Calculated properties

rhombohedral Gd<sub>5</sub>Fe<sub>2</sub>B<sub>6</sub> (R-3m, #166) / PBE+U / formation energy: -0.4 eV per atom
hexagonal diamond silicon (P6<sub>3</sub>/mmc, #194), ε_[0001] = +0.8%, uniaxial / r2SCAN / hole mass (harmonic mean over directions): 0.264 m_e / energy relative to the unstrained cell: 0.863 meV/atom / uniaxial stress, positive in tension: 1.724 GPa; vs measured: unstrained Si (Fd-3m): hole mass = 0.54 m_e